Relaxed structures from a DFT study of Au on Ge's site at the 90° Shockley partial in Ge (Fd-3m)

They can include metastable forms and reference structures, such as a clean host or a free molecule. Learned potentials proposed many of the starting structures, and made any amorphous part.

The defect in the dipole's cell (AuGe575, charge +1), relaxed in r2SCAN:
576
Lattice="19.6782 -19.7375 0.0104 21.9969 19.7375 -0.0297 0 0 16.0607" pbc="T T T"
Ge 22.773 -16.018 0.004
Ge 22.686 -13.559 0.005
Ge 24.966 -12.692 0.007
Ge 11.003 -10.3 0.009
Ge 18.013 -10.282 0.005
Ge 24.946 -10.249 0.008
Ge 20.339 -9.456 0.007
Ge 20.38 -6.993 0.012
Ge 27.275 -6.992 0.009
Ge 15.736 -6.165 0.003
Ge 22.707 -6.163 0.012
Ge 29.582 -6.209 0.034
Ge 8.617 -6.143 0.002
Ge 15.843 -3.693 0.007
Ge 22.824 -3.704 0.017
Ge 3.83 -2.877 0.007
Ge 18.219 -2.884 0.011
Ge 25.158 -2.87 0.017
Ge 18.534 -0.432 0.019
Ge 25.437 -0.418 0.01
Ge 1.115 0.414 0.004
Ge 20.871 0.412 0.007
Ge 27.8 0.406 -0.006
Ge 21.153 2.865 0.014
Ge 28.138 2.859 0.025
Ge 14.357 3.016 0.02
Ge 23.495 3.702 0.019
Ge 16.661 3.755 0.01
Ge 30.619 6.128 0.035
Ge 16.723 6.191 0.007
Ge 23.608 6.164 0.008
Ge 32.979 6.927 -0.016
Ge 19.029 6.995 0.003
Ge 25.946 6.981 0.014
Ge 19.053 9.442 -0.003
Ge 25.982 9.45 -0.002
Ge 12.156 9.458 -0.012
Ge 14.458 10.239 0.014
Ge 21.354 10.275 -0.009
Ge 28.315 10.264 0.005
Ge 14.44 12.674 0.042
Ge 21.32 12.732 -0.021
Ge 28.294 12.744 -0.014
Ge 16.733 13.471 -0.02
Ge 23.623 13.563 -0.022
Ge 29.643 -3.765 0.066
Ge 31.946 -3.019 0.124
Ge 3.484 -0.413 0.066
Ge 7.946 0.45 0.065
Ge 30.536 3.635 0.084
Ge 13.929 0.637 0.28
Ge 32.373 -0.66 0.698
Ge 11.605 0.647 1.306
Ge 34.734 -0.626 1.676
Ge 11.037 2.999 1.843
Ge 12.203 -6.085 1.94
Ge 12.241 -3.578 1.874
Ge 39.295 0.403 1.902
Ge 8.71 7.066 1.941
Ge 17.012 -16.865 1.989
Ge 19.313 -16.024 2.002
Ge 19.218 -13.565 2.006
Ge 26.117 -13.525 1.998
Ge 14.491 -12.805 2.007
Ge 21.523 -12.737 2.009
Ge 14.498 -10.306 2.004
Ge 21.497 -10.279 2.011
Ge 28.375 -10.249 1.989
Ge 16.838 -9.47 2.016
Ge 30.69 -9.502 2.009
Ge 9.838 -9.436 2.021
Ge 23.802 -9.442 2.016
Ge 30.69 -7.083 2.021
Ge 16.88 -6.989 2.022
Ge 23.836 -6.989 2.021
Ge 9.848 -6.925 2.006
Ge 19.227 -6.175 2.022
Ge 26.146 -6.17 2.016
Ge 5.038 -3.686 2.021
Ge 19.34 -3.707 2.03
Ge 26.243 -3.716 2.029
Ge 35.22 -3.012 1.975
Ge 21.691 -2.878 2.025
Ge 7.359 -2.825 2.034
Ge 14.688 -2.819 1.992
Ge 21.947 -0.421 2.031
Ge 28.749 -0.439 2.049
Ge 24.298 0.421 2.016
Ge 4.254 2.888 2.004
Ge 17.721 2.872 2.022
Ge 24.63 2.872 2.032
Ge 34.141 3.515 1.981
Ge 20.042 3.696 2.024
Ge 6.5 3.77 1.975
Ge 13.268 3.892 2
Ge 34.145 6.042 1.983
Ge 20.149 6.152 2.012
Ge 27.11 6.154 2.026
Ge 13.296 6.3 2.013
Ge 15.608 7.021 2.013
Ge 22.466 6.99 2.015
Ge 15.616 9.45 2.017
Ge 29.501 9.447 2.019
Ge 22.503 9.452 2.003
Ge 17.912 10.259 2.006
Ge 24.822 10.282 2.003
Ge 17.878 12.699 1.998
Ge 24.799 12.749 1.991
Ge 20.156 13.552 1.983
Ge 27.119 13.581 1.994
Ge 20.056 16.006 1.965
Ge 22.331 16.848 1.968
Ge 21.969 19.306 1.95
Ge 32.979 -6.295 2.086
Ge 32.97 -3.872 2.141
Ge 28.551 -2.909 2.063
Ge 15.185 -0.387 2.091
Ge 4.661 0.436 2.071
Ge 17.503 0.415 2.052
Ge 31.675 2.753 2.111
Ge 27.008 3.68 2.051
Ge 29.468 6.948 2.059
Ge 7.076 -0.354 2.188
Ge 31.043 0.345 2.453
Ge 11.746 -0.357 3.611
Ge 35.763 0.351 3.762
Ge 11.136 -2.767 3.91
Ge 38.17 -0.444 3.89
Ge 9.88 3.852 3.863
Ge 9.867 6.276 3.925
Ge 20.493 -16.852 4.009
Ge 22.775 -16.012 4.019
Ge 15.718 -13.588 4.008
Ge 22.679 -13.561 4.017
Ge 18.039 -12.754 4.014
Ge 24.968 -12.73 4.015
Ge 11.006 -10.304 4.021
Ge 18.019 -10.287 4.018
Ge 24.935 -10.285 4.019
Ge 20.341 -9.463 4.02
Ge 27.228 -9.468 4.004
Ge 13.336 -9.432 4.003
Ge 20.381 -7.001 4.025
Ge 27.236 -7.039 4.021
Ge 13.357 -6.926 3.983
Ge 29.545 -6.308 4.021
Ge 22.701 -6.168 4.028
Ge 8.687 -6.054 4.025
Ge 15.721 -6.134 4.028
Ge 29.572 -3.901 4.042
Ge 36.342 -3.773 4.006
Ge 15.8 -3.652 4.04
Ge 22.811 -3.711 4.032
Ge 8.674 -3.531 4.017
Ge 3.803 -2.883 4.013
Ge 18.197 -2.869 4.042
Ge 25.132 -2.885 4.035
Ge 3.453 -0.421 4.009
Ge 25.343 -0.426 4.042
Ge 1.116 0.421 3.966
Ge 27.651 0.383 4.038
Ge 35.473 2.819 3.955
Ge 14.292 2.906 3.987
Ge 21.158 2.866 4.036
Ge 7.612 3.018 4.01
Ge 16.607 3.699 4.024
Ge 23.499 3.703 4.04
Ge 37.795 3.68 3.966
Ge 16.702 6.151 4.018
Ge 23.616 6.17 4.024
Ge 32.992 6.922 4.003
Ge 19.012 6.967 4.017
Ge 25.955 6.996 4.028
Ge 12.157 7.065 4.018
Ge 19.046 9.417 4.006
Ge 12.155 9.483 4.025
Ge 25.999 9.473 4.012
Ge 14.471 10.229 4.031
Ge 21.343 10.266 4.007
Ge 28.338 10.305 4.019
Ge 21.313 12.724 3.991
Ge 28.34 12.801 4.002
Ge 16.727 13.517 4.002
Ge 23.612 13.556 3.992
Ge 23.508 16.014 3.977
Ge 18.907 16.844 3.97
Ge 18.502 -0.415 4.108
Ge 14.041 0.442 4.072
Ge 20.869 0.412 4.075
Ge 28.151 2.819 4.07
Ge 30.637 6.085 4.081
Ge 14.462 12.651 4.054
Ge 31.804 -3.011 4.156
Ge 30.593 3.579 4.152
Ge 8.043 0.629 4.291
Ge 31.221 -0.667 4.72
Ge 10.354 0.639 5.339
Ge 28.933 -0.644 5.826
Ge 34.913 -0.458 5.881
Ge 39.351 0.41 5.896
Ge 10.916 2.981 5.872
Ge 17.007 -16.866 6.009
Ge 19.31 -16.03 6.02
Ge 19.216 -13.569 6.026
Ge 26.113 -13.51 6.038
Ge 14.549 -12.744 6.018
Ge 21.521 -12.744 6.028
Ge 14.528 -10.264 6.009
Ge 21.49 -10.286 6.031
Ge 28.382 -10.259 6.006
Ge 23.794 -9.458 6.027
Ge 30.683 -9.465 6.038
Ge 9.839 -9.444 6.032
Ge 16.862 -9.448 6.024
Ge 16.898 -6.978 6.025
Ge 23.821 -7.01 6.036
Ge 30.685 -7.043 6.047
Ge 9.848 -6.937 6.029
Ge 19.241 -6.169 6.033
Ge 26.126 -6.205 6.03
Ge 12.198 -6.093 6.008
Ge 26.193 -3.768 6.045
Ge 5.017 -3.7 6.015
Ge 19.356 -3.707 6.039
Ge 12.229 -3.588 5.985
Ge 28.495 -3.026 6.031
Ge 21.705 -2.876 6.045
Ge 35.184 -2.93 5.99
Ge 7.32 -2.818 6.011
Ge 4.481 0.432 6.047
Ge 4.254 2.901 6.018
Ge 17.704 2.866 6.04
Ge 13.227 3.739 6.003
Ge 20.034 3.687 6.04
Ge 34.307 3.662 6.006
Ge 6.507 3.792 6.038
Ge 20.144 6.147 6.027
Ge 34.227 6.139 6.003
Ge 13.264 6.187 6.011
Ge 27.109 6.159 6.039
Ge 8.724 7.045 5.959
Ge 15.576 6.97 6.025
Ge 22.463 6.983 6.029
Ge 15.606 9.407 6.027
Ge 22.5 9.446 6.015
Ge 29.499 9.452 6.03
Ge 17.904 10.234 6.007
Ge 24.818 10.274 6.017
Ge 17.885 12.677 5.988
Ge 24.791 12.741 6.001
Ge 20.159 13.55 5.994
Ge 27.108 13.571 6.003
Ge 20.074 16.009 5.977
Ge 22.349 16.853 5.984
Ge 22.035 19.318 5.951
Ge 32.99 -6.286 6.061
Ge 32.972 -3.866 6.097
Ge 14.645 -2.819 6.074
Ge 6.791 -0.381 6.117
Ge 22 -0.424 6.071
Ge 17.333 0.421 6.121
Ge 24.335 0.421 6.077
Ge 31.985 2.8 6.127
Ge 24.635 2.875 6.051
Ge 27.005 3.687 6.056
Ge 29.464 6.959 6.06
Ge 14.903 -0.351 6.214
Ge 32.644 0.388 6.351
Ge 10.221 -0.389 7.618
Ge 10.857 -2.801 7.915
Ge 38.352 -0.442 7.936
Ge 36.057 0.378 7.855
Ge 9.882 3.841 7.913
Ge 20.489 -16.854 8.033
Ge 22.773 -16.017 8.036
Ge 15.731 -13.567 8.032
Ge 22.686 -13.558 8.037
Ge 18.049 -12.738 8.037
Ge 24.967 -12.691 8.037
Ge 11.011 -10.296 8.041
Ge 18.023 -10.269 8.038
Ge 24.946 -10.248 8.038
Ge 13.348 -9.456 8.02
Ge 20.346 -9.449 8.04
Ge 27.249 -9.43 8.015
Ge 13.385 -6.965 8
Ge 20.386 -6.986 8.047
Ge 27.277 -6.988 8.037
Ge 15.741 -6.16 8.036
Ge 22.712 -6.16 8.048
Ge 8.616 -6.141 8.033
Ge 36.359 -3.814 7.957
Ge 8.532 -3.663 8.021
Ge 15.848 -3.689 8.042
Ge 3.832 -2.872 8.039
Ge 18.226 -2.881 8.05
Ge 25.568 -0.429 8.017
Ge 28.005 0.343 7.951
Ge 1.117 0.416 8.038
Ge 28.221 2.816 8.017
Ge 35.52 2.812 8.01
Ge 7.662 2.921 8.021
Ge 37.82 3.703 8.007
Ge 16.657 3.757 8.043
Ge 30.656 6.081 8.048
Ge 16.722 6.192 8.038
Ge 23.609 6.162 8.041
Ge 9.858 6.266 7.969
Ge 33 6.933 8.012
Ge 12.158 7.038 8.015
Ge 19.028 6.995 8.031
Ge 25.947 6.978 8.043
Ge 19.054 9.44 8.019
Ge 25.982 9.449 8.028
Ge 12.157 9.465 8.021
Ge 14.47 10.219 8.034
Ge 21.353 10.279 8.02
Ge 28.313 10.27 8.032
Ge 14.464 12.645 8.037
Ge 21.322 12.736 8.006
Ge 28.292 12.749 8.016
Ge 16.742 13.488 7.983
Ge 23.623 13.568 8.009
Ge 23.527 16.029 7.999
Ge 18.919 16.829 7.977
Ge 29.585 -6.191 8.052
Ge 22.827 -3.698 8.058
Ge 29.637 -3.745 8.068
Ge 31.955 -3.006 8.133
Ge 25.161 -2.871 8.056
Ge 3.484 -0.409 8.098
Ge 18.549 -0.429 8.066
Ge 20.894 0.41 8.068
Ge 7.938 0.45 8.094
Ge 21.157 2.864 8.051
Ge 14.354 3.015 8.051
Ge 30.634 3.565 8.082
Ge 23.5 3.699 8.056
Ge 13.924 0.637 8.311
Ge 32.517 -0.649 8.582
Ge 11.599 0.647 9.336
Ge 34.812 -0.663 9.657
Ge 12.239 -3.577 9.906
Ge 11.035 3 9.874
Ge 17.024 -16.861 10.04
Ge 19.322 -16.018 10.045
Ge 19.224 -13.56 10.044
Ge 26.118 -13.519 10.03
Ge 14.501 -12.799 10.039
Ge 21.529 -12.731 10.044
Ge 14.504 -10.3 10.036
Ge 21.504 -10.272 10.045
Ge 28.377 -10.238 10.02
Ge 16.843 -9.465 10.049
Ge 30.688 -9.484 10.042
Ge 9.84 -9.436 10.048
Ge 23.81 -9.433 10.049
Ge 9.848 -6.924 10.036
Ge 26.161 -6.157 10.048
Ge 12.203 -6.084 9.972
Ge 35.267 -3.046 9.976
Ge 14.685 -2.819 10.024
Ge 39.353 0.412 9.981
Ge 4.255 2.892 10.037
Ge 24.668 2.864 10.049
Ge 34.17 3.521 10.014
Ge 27.051 3.651 10.041
Ge 6.501 3.773 10.007
Ge 13.266 3.892 10.032
Ge 34.16 6.049 10.013
Ge 27.126 6.134 10.037
Ge 20.146 6.157 10.042
Ge 13.295 6.3 10.043
Ge 15.608 7.021 10.046
Ge 22.464 6.993 10.043
Ge 8.713 7.071 9.973
Ge 15.618 9.448 10.047
Ge 29.505 9.441 10.033
Ge 22.501 9.455 10.032
Ge 17.914 10.257 10.024
Ge 24.821 10.283 10.031
Ge 17.881 12.694 10.005
Ge 24.797 12.75 10.021
Ge 20.16 13.547 10.013
Ge 27.118 13.583 10.025
Ge 20.062 15.998 9.992
Ge 22.337 16.847 10.004
Ge 22.006 19.308 10.011
Ge 30.691 -7.052 10.05
Ge 16.886 -6.983 10.056
Ge 23.849 -6.981 10.054
Ge 33.006 -6.358 10.079
Ge 19.234 -6.169 10.057
Ge 33.032 -3.947 10.087
Ge 5.035 -3.684 10.053
Ge 19.353 -3.701 10.069
Ge 26.269 -3.704 10.063
Ge 21.71 -2.872 10.068
Ge 28.583 -2.893 10.086
Ge 7.357 -2.825 10.066
Ge 15.181 -0.385 10.122
Ge 22.034 -0.42 10.071
Ge 28.937 -0.448 10.09
Ge 4.659 0.438 10.107
Ge 17.496 0.419 10.084
Ge 24.436 0.403 10.052
Ge 31.742 2.711 10.145
Ge 17.72 2.876 10.054
Ge 20.041 3.7 10.054
Ge 29.481 6.939 10.052
Ge 7.075 -0.353 10.22
Ge 31.279 0.236 10.447
Ge 11.742 -0.356 11.639
Ge 35.716 0.293 11.8
Ge 11.133 -2.767 11.94
Ge 38.16 -0.464 11.928
Ge 9.88 3.853 11.895
Ge 20.503 -16.847 12.049
Ge 15.705 -13.604 12.044
Ge 18.031 -12.761 12.049
Ge 24.982 -12.71 12.049
Ge 13.335 -9.433 12.034
Ge 27.255 -9.426 12.037
Ge 13.357 -6.926 12.014
Ge 36.363 -3.831 12.012
Ge 8.673 -3.532 12.047
Ge 3.801 -2.885 12.05
Ge 1.133 0.425 12.024
Ge 35.438 2.772 12.003
Ge 14.292 2.906 12.016
Ge 7.613 3.019 12.041
Ge 37.768 3.658 12.01
Ge 23.62 6.167 12.045
Ge 9.866 6.278 11.956
Ge 32.99 6.924 12.026
Ge 19.01 6.974 12.047
Ge 25.962 6.986 12.039
Ge 12.156 7.065 12.047
Ge 19.041 9.424 12.036
Ge 26.001 9.465 12.033
Ge 21.342 10.265 12.038
Ge 28.34 10.298 12.037
Ge 21.31 12.722 12.025
Ge 28.34 12.796 12.027
Ge 16.74 13.478 12.02
Ge 23.611 13.553 12.025
Ge 23.505 16.01 12.013
Ge 18.913 16.828 11.998
Ge 22.785 -16.003 12.055
Ge 22.69 -13.547 12.051
Ge 11.007 -10.302 12.051
Ge 18.018 -10.29 12.051
Ge 24.956 -10.256 12.051
Ge 20.344 -9.461 12.053
Ge 20.391 -6.996 12.058
Ge 27.284 -6.979 12.054
Ge 22.717 -6.157 12.062
Ge 29.598 -6.204 12.061
Ge 8.686 -6.055 12.054
Ge 15.72 -6.134 12.059
Ge 15.799 -3.652 12.07
Ge 22.846 -3.698 12.071
Ge 29.7 -3.744 12.075
Ge 32.002 -3.007 12.074
Ge 18.196 -2.867 12.071
Ge 25.182 -2.863 12.076
Ge 3.463 -0.421 12.056
Ge 18.511 -0.414 12.128
Ge 25.515 -0.415 12.105
Ge 14.036 0.443 12.101
Ge 20.886 0.413 12.083
Ge 27.899 0.393 12.132
Ge 28.174 2.85 12.089
Ge 21.167 2.868 12.057
Ge 30.576 3.615 12.126
Ge 16.605 3.704 12.056
Ge 23.514 3.7 12.051
Ge 30.636 6.112 12.082
Ge 16.7 6.157 12.053
Ge 12.153 9.487 12.052
Ge 14.47 10.223 12.064
Ge 14.46 12.647 12.085
Ge 8.044 0.63 12.323
Au 32.526 -0.537 12.482
Ge 10.356 0.639 13.369
Ge 34.714 -0.655 13.834
Ge 39.317 0.397 13.936
Ge 10.918 2.981 13.903
Ge 16.998 -16.876 14.041
Ge 14.505 -12.788 14.048
Ge 14.506 -10.294 14.039
Ge 28.382 -10.254 14.037
Ge 12.196 -6.093 14.037
Ge 5.018 -3.707 14.046
Ge 12.227 -3.589 14.014
Ge 35.249 -3.033 14.027
Ge 7.321 -2.821 14.043
Ge 34.193 3.567 14.036
Ge 13.229 3.739 14.032
Ge 34.167 6.077 14.032
Ge 13.265 6.186 14.04
Ge 8.726 7.048 13.99
Ge 22.501 9.444 14.044
Ge 17.902 10.233 14.045
Ge 24.821 10.267 14.043
Ge 17.877 12.672 14.032
Ge 24.792 12.734 14.031
Ge 20.153 13.545 14.03
Ge 27.11 13.563 14.033
Ge 20.06 16.001 14.016
Ge 22.338 16.848 14.019
Ge 22.016 19.312 13.992
Ge 19.304 -16.032 14.053
Ge 19.215 -13.569 14.057
Ge 26.116 -13.507 14.069
Ge 21.524 -12.736 14.06
Ge 21.502 -10.274 14.061
Ge 16.845 -9.468 14.054
Ge 30.682 -9.465 14.065
Ge 9.837 -9.445 14.06
Ge 23.811 -9.434 14.058
Ge 16.889 -6.992 14.054
Ge 23.855 -6.977 14.067
Ge 30.682 -7.035 14.079
Ge 9.847 -6.937 14.058
Ge 32.98 -6.295 14.097
Ge 19.235 -6.176 14.061
Ge 26.171 -6.146 14.065
Ge 32.995 -3.863 14.13
Ge 19.354 -3.712 14.064
Ge 26.295 -3.69 14.08
Ge 21.706 -2.876 14.069
Ge 28.635 -2.892 14.098
Ge 14.641 -2.819 14.102
Ge 22.003 -0.424 14.077
Ge 4.494 0.433 14.085
Ge 17.328 0.422 14.137
Ge 24.34 0.425 14.07
Ge 4.261 2.902 14.05
Ge 17.706 2.867 14.065
Ge 24.632 2.879 14.071
Ge 20.038 3.691 14.061
Ge 26.996 3.7 14.074
Ge 6.513 3.794 14.069
Ge 20.145 6.152 14.055
Ge 27.102 6.168 14.062
Ge 15.575 6.977 14.061
Ge 22.467 6.981 14.053
Ge 29.458 6.965 14.077
Ge 15.599 9.417 14.07
Ge 29.496 9.456 14.054
Ge 29.094 -0.455 14.151
Ge 6.798 -0.382 14.151
Ge 14.9 -0.351 14.239
Ge 31.779 2.818 14.158
Ge 31.559 0.359 14.583
Ge 10.227 -0.389 15.65
Ge 35.843 0.338 15.808
Ge 10.859 -2.802 15.945
Ge 38.214 -0.454 15.928
Ge 9.884 3.84 15.943
Ge 13.341 -9.462 16.049
Ge 27.247 -9.433 16.046
Ge 13.381 -6.97 16.028
Ge 36.349 -3.842 16.042
Ge 35.458 2.79 16.022
Ge 37.778 3.677 16.025
Ge 9.859 6.264 15.999
Ge 12.159 7.034 16.041
Ge 23.524 16.023 16.029
Ge 18.896 16.828 16.016
Ge 20.491 -16.857 16.059
Ge 15.706 -13.589 16.057
Ge 18.031 -12.752 16.063
Ge 8.533 -3.665 16.052
Ge 7.665 2.92 16.052
